interstitial F in amorphous In-Zn oxide (In:Zn = 1:3), at a site where it rests at charge -1 as a fluoride ion, with F bonded to Zn at 2.03 Å, Zn at 2.05 Å, Fermi level at the conduction band minimum, against ½F2
functional: HSE06 (relaxed in HSE06)
remark: a learned potential made the glass; not checked against measurements; one site in one model
energy required to form the defect in charge state -1: -2.86 eV

hydroxylated monoclinic ZrO2(001), with 7.5 bridging OH per nm², reaction O-AlMe(OiPr)* + H2O → O-Al(OH)(OiPr)* + CH4 (co-reactant's ligand exchange; following O-H* + AlMe2(OiPr) → O-AlMe(OiPr)* + CH4; the grafted Al is bonded to two O and one OH of the surface), 1.07 nm² cell
functional: transition-state theory on HSE06-D3(BJ)//r2SCAN+rVV10
remark: r2SCAN+rVV10 missed its lab check on barriers
log10 of the pseudo-first-order rate constant (s⁻¹) for reaction of a free site with the gas at 1 Torr and 200 °C: 1.4
log10 of the pseudo-first-order rate constant (s⁻¹) for reaction of a free site with the gas at 1 Torr and 300 °C: 1.4
log10 of the pseudo-first-order rate constant (s⁻¹) for reaction of a free site with the gas at 1 Torr and 400 °C: 1.4
log10(k/s⁻¹) from the adsorbed state at 100 °C: 1.1
log10(k/s⁻¹) from the adsorbed state at 200 °C: 3.4
log10(k/s⁻¹) from the adsorbed state at 300 °C: 4.9

monoclinic HfO2 [P2_1/c], substitutional technetium on the hafnium site, charge +2, spin 1/2, about C1 symmetry, nucleus: O with 1 Tc at 1.98 Å and 2 Hf at 2.10 to 2.12 Å, 1.98 Å from the atom with the most spin
functional: DFT-HSE06
smallest-magnitude principal value of the ¹⁷O hyperfine tensor: 2.00 MHz
oxygen-17 hyperfine interaction tensor eigenvalue with the middle absolute value: 7.52 MHz
¹⁷O HFC principal value Aii (greatest in magnitude): -9.74 MHz
A_iso^core(¹⁷O): 0.52 MHz

bare hexagonal La2O3(0001), band of the rock of CH3 bonded to N (mixed with the skeletal bend at N bonded to two C and two La; the 4th highest in wavenumber of 4 such; one mode per cell) at the reacting site after the step SiMe3(NMe2) → SiMe3* + NMe2*, 1.2 nm² cell
functional: rev-vdW-DF2
remark: such values missed their lab check in r2SCAN+rVV10; the product may have lower forms
wave number (harmonic): 492 cm-1